Simulation summary

rVV10 gives a two-dimensional structure of USb2O6 [#12] (thickness 1 layer) a conduction band minimum below the vacuum level of 4.3 eV.
r2SCAN+rVV10 predicts that oxygen on the fluorine site (O_{F}) (site 6 of 6) in a sheet of CuV2F12 (2.08% O doping) (remark: doubtful) has a conduction band minimum below the vacuum level of 7.9 eV.
DFT-r2SCAN predicts that the (100) surface of YInO3 [Pnma] (8.7 Å film) has a conduction band minimum below the vacuum level of 3.7 eV.
DFT-HSE06 predicts that PbO2(001) surface [#62] (14.1 Å slab) (remark: doubtful: the cells may differ in a second way, such as a distortion that only some of them made, so their differences needn't come from the stated change) has a conduction band minimum below the vacuum level of 8.1 eV.
r2SCAN+D3(BJ)-ATM gives a two-dimensional structure of HfSnPtSe6 [#8] (thickness 1 layer) a conduction band minimum below the vacuum level of 4.8 eV.
SG4 predicts that the (010) surface of Cs2BeO2 [C2/m] (11.7 Å film) has a conduction band minimum below the vacuum level of 0.9 eV.
HSE12s gives CdZnS2(110) surface [#122] (6.0 Å slab) a conduction band minimum below the vacuum level of 3.5 eV.
DFT-r2SCAN predicts that RbBaHgBi(110) surface [#216] (5.9 Å slab) has a conduction band minimum below the vacuum level of 1.8 eV.
DFT-r2SCAN gives SrSeO4(001) surface [#88] (9.1 Å slab) a conduction band minimum below the vacuum level of 3.1 eV.
HISS predicts that a (010) surface slab of Ge3O4 (around 12 Å in thickness) has a conduction band minimum below the vacuum level of 3.8 eV.
mTASK gives Cd4HgSeTe4(100) surface [#44] (9.1 Å slab) a conduction band minimum below the vacuum level of 3.3 eV.
DFT-r2SCAN gives LiBaBi(11-20) surface [#194] (7.5 Å slab) a conduction band minimum below the vacuum level of 3.0 eV.
DFT-HSE06 gives ZnVO3(010) surface [#63] (5.1 Å slab) a conduction band minimum below the vacuum level of 4.0 eV.
TASK gives a two-dimensional structure of HfTiSnS6 [#8] (2L) (remark: doubtful) a conduction band minimum below the vacuum level of 5.6 eV.
r2SCAN+D3(BJ) predicts that the (11-20) surface of LiNbO2 [R3m] (10.1 Å film) has a conduction band minimum below the vacuum level of 2.6 eV.
DFT-r2SCAN predicts that RbClF(100) surface [#139] (7.9 Å slab) has a conduction band minimum below the vacuum level of 3.0 eV.
DFT-PBEsol predicts that a (001) surface slab of MgCd4O5 (thickness ≈ 9 Å, Ca substituted for the outermost Cd) has a conduction band minimum below the vacuum level of 2.4 eV.
DFT (LDA) predicts that NaLiBe2As2(11-20) surface [#164] (5.7 Å slab) has a conduction band minimum below the vacuum level of 3.6 eV.
vdW-DF3-opt1 predicts that the (100) surface of LiZnPO4 [I-4] (4.7 Å film) has a conduction band minimum below the vacuum level of 3.9 eV.
r2SCAN+SOC gives the (11-20) surface of InB3N4 [P3m1] (5.5 Å film) (remark: doubtful: the cells may differ in a second way, such as a distortion that only some of them made, so their differences needn't come from the stated change) a conduction band minimum below the vacuum level of 4.0 eV.
DFT-r2SCAN gives the (100) surface of Ba3SiCl2 [Immm] (4.7 Å film) a conduction band minimum below the vacuum level of 1.6 eV.
DFT (LDA) predicts that CdZnTe2(110) surface [#26] (7.7 Å slab) has a conduction band minimum below the vacuum level of 4.0 eV.
DFT (LDA) predicts that a two-dimensional structure of HfSSe [#12] (5L) has a conduction band minimum below the vacuum level of 5.4 eV.
HSE06+D3 predicts that a two-dimensional structure of SrH2S2 [#164] (2L) has a conduction band minimum below the vacuum level of 1.1 eV.